compound  symmetry  theory  ΔEf [eV/atom]
BaS2  Immm  r2SCAN+rVV10  -1.65